First-principles data

At the r2SCAN with semicore states level, an In atom (bonded to 5 O at 2.08 to 2.24 Å) in In2O3 in the amorphous phase (pristine, quenched model 4) (remark: such values missed their lab check, which had only other elements; a learned potential made the glass; the sign means little, as η is near 1) shows a quadrupole coupling C_Q of ¹¹⁵In of 136 MHz. According to LAK on r2SCAN geometries, an In atom (bonded to 6 O; 3.35 Å from the defect) at an O vacancy holding two H (charge 0; as two H on metals; the missing O was bonded to 2 In, 1 Ga and 1 Zn; nearest metals Ga at 1.7 Å, Zn at 2.0 Å, In at 2.2 Å, In at 2.6 Å and Zn at 3.3 Å) in amorphous InGaZnO4 quenched at 3 K/ps (remark: such values missed their lab check, which had only other elements; a learned potential made the glass) has a quadrupole coupling C_Q of ¹¹⁵In of 360 MHz. According to LAK on r2SCAN geometries, an In atom (bonded to 5 O at 2.08 to 2.22 Å) in amorphous InGaZnO_x (In/Ga/Zn molar ratio 3/1/2) (pristine, quenched model 7) (remark: such values missed their lab check, which had only other elements; a learned potential made the glass) has a quadrupole coupling C_Q of ¹¹⁵In of 117 MHz.